DFT results

Within DFT (r2SCAN), the Σ5 (210)[001] symmetric tilt grain boundary in fcc Ir (normal tensile loading at 0 K, zero lateral strain, bicrystal of 30 sites, 3.9 Å minimum width, 13 Å GB spacing, cutoff 450 eV) (remark: less sure, as a step didn't converge; a rearranged structure's, as it gave way in part first, so it may depend much on the loading steps) is found to have a mean lateral stress σ$_{lat}$ at the normal-stress peak, tension positive of 17.5 GPa.
the Σ9 (221) symmetric tilt grain boundary about the [1-10] axis in fcc Cu (normal tensile loading at 0 K, zero lateral strain, bicrystal of 40 sites, 2.5 Å minimum width, 12 Å GB spacing, cutoff 450 eV) was studied in DFT (r2SCAN) (remark: a rearranged structure's, as it gave way in part first, so it may depend much on the loading steps), where its mean lateral stress σ$_{lat}$ at the normal-stress peak, tension positive equals 13.5 GPa and its shear traction on the boundary plane at the peak normal stress equals 0.0 GPa.